First-principles data

rhombohedral ordered Sn0.9Si0.1 (space group R3m, #160) was studied in LDA, where its bulk elastic modulus equals 49 GPa. tetragonal LaMn2Ga2 (space group I4/mmm, #139) was studied in PET-OMat-S (machine-learned potential) (remark: not the ground state), where its E_f equals -0.23 eV atom⁻¹. Within HSE06, orthorhombic BaLaSi2 (space group Cmcm, #63) is found to have a calculated energy band gap of 0.00 eV. Within r2SCAN, Y4FeRuNi2 (space group I4/mmm) (-0.75% biaxial strain in the (110) plane) is found to have a DOS within ~0.2 eV of E_F of 0.389 states/eV per atom, a strain energy E_s of 1.349 meV/atom and an average in-plane stress (tensile positive) of -1.552 GPa. Within HSE06, rhombohedral ZnVN2 (space group R-3m, #166) is found to have a lowest zone-center optical phonon frequency (negative if imaginary) of 76.23 cm⁻¹. Within optB88-vdW, tetragonal CdCo2P2 (space group I4/mmm, #139) (+0.75% biaxial strain in the (100) plane) is found to have a DOS within ~0.2 eV of E_F of 0.699 states/eV per atom, a strain energy E_s of 1.012 meV/atom and an average in-plane stress (tensile positive) of 1.597 GPa. orthorhombic Ta2TiNi6Al3 (space group Immm, #71) was studied in PBEsol, where its E_f equals -0.53 eV atom⁻¹. hexagonal ScCuSi (space group P6_3/mmc, #194) (+0.8% biaxial strain in the (0001) plane) was studied in LDA, where its DOS within ~0.2 eV of E_F equals 0.485 states/eV per atom, its strain energy E_s equals 1.602 meV/atom and its average in-plane stress (tensile positive) equals 2.212 GPa. Within PBEsol, monoclinic Ag2HgGeSSe3 (space group Cm, #8) (-0.5% biaxial strain in the (001) plane) is found to have a lowest zone-center optical phonon frequency (negative if imaginary) of 20.00 cm⁻¹. monoclinic BaCaNi (space group P2_1/m, #11) was studied in GAM, where its lowest zone-center optical phonon frequency (negative if imaginary) equals 51.79 cm⁻¹. Within r2SCAN+D3(BJ), triclinic C2BrNO (space group P-1, #2) (at 3 GPa) (remark: without LO-TO splitting) is found to have a top zone-centre optical mode of 2299 cm⁻¹. orthorhombic ordered Sn0.2Si0.8C (space group Imm2, #44) was studied in PET-MAD-S 1.6 (machine-learned potential), where its E_f equals -0.06 eV atom⁻¹. orthorhombic LiMgLaPd2 (space group F222, #22) was studied in PBEsol, where its average volume per atom equals 19.8 Å3/atom. tetragonal BaMgBiH (space group P4/nmm, #129) was studied in r2SCAN (remark: without LO-TO splitting), where its top zone-centre optical mode equals 742 cm⁻¹. Within LDA, KYIn2Cl6 (space group R3) (remark: doubtful: it relaxed to a cell whose proportions differ from the given one's by over 8%) is found to have an E_f of -1.77 eV atom⁻¹. Within N12, cubic ScNi4In (space group F-43m, #216) is found to have a calculated energy band gap of 0.00 eV.